1. PbSeHBr (space group C2/m): r2SCAN+rVV10 field gradient Vzz (Pb) 29.8 ×10²¹ V/m², field gradient's asymmetry (Pb) 0.12, field gradient Vzz (H) 1.69 ×10²¹ V/m², field gradient's asymmetry (H) 0.02, quadrupole coupling size (H) 0.117 MHz, highest NQR line (H) 0.088 MHz
2. Co<sub>3</sub>V<sub>4</sub>Zr<sub>2</sub>N<sub>3</sub> (space group C2/c): DFT-r2SCAN magnetisation 0.17 T, spin polarisation at Fermi level -2 %
3. LiInSi2O6 (space group C2/c): DFT-HSE06 calculated least direct gap 5.84 eV, calculated band gap with spin-orbit coupling 5.69 eV
4. Al<sub>3</sub>CuAs<sub>2</sub>Se<sub>2</sub> (space group P-4m2): DFT-r2SCAN band centre from the valence band top (filled shells, As 4p) -3.33 eV, electrons per atom (filled shells, Se 4p) 4.7, band centre from the valence band top (filled shells, Se 4p) -3.80 eV